With PBEsol on HSE06 geometries, we obtain for B_C-B_C in diamond (C) (charge -1, spin 1/2, about D3d symmetry, nucleus: C with 4 C at 1.53 to 1.55 Å, 2.54 Å from the atom with the most spin, mean of 12 alike) an isotropic ¹³C hyperfine coupling a of -0.20 MHz, an axial ¹³C hyperfine coupling b (A∥ = a + 2b) of 0.52 MHz and a net spin on the atom (in its Voronoi cell) of 0.003 electrons.
Calculations on Ir_Si in 3C-SiC (3C polytype, charge 0, spin 1/2, about Cs symmetry, nucleus: C with 3 Si at 1.87 to 1.91 Å and 1 Ir at 2.00 Å, 2.0 Å from the atom with the most spin) with DD-PBE0 on HSE06 geometries (remark: probably depends on the cell's size) yield an isotropic ¹³C hyperfine coupling a of -0.09 MHz, an axial ¹³C hyperfine coupling b (A∥ = a + 2b) of 5.19 MHz and a net spin on the atom (in its Voronoi cell) of 0.054 electrons.